First-principles data

Crystal; Symmetry; Theory; Result
CaIr3Sn7; R-3c; r2SCAN; "unscreened intraband plasma energy 2.71 eV; smallest principal value of unscreened ħω_p 1.84 eV; position of the lowest plasmon resonance 15.39 eV; absorptance averaged over the solar spectrum in the opaque limit 48 %; luminous transmittance T_lum for a 10 nm thin film 20 %; width of the hyperbolic region 0.00 eV"
Mg10Ag3Ga3; P-62m; r2SCAN; "unscreened intraband plasma energy 4.43 eV; position of the lowest plasmon resonance 11.24 eV; −ε′/ε″ (633 nm) 1.2; absorptance averaged over the solar spectrum in the opaque limit 21 %; luminous transmittance T_lum for a 10 nm thin film 16 %; width of the hyperbolic region 0.00 eV"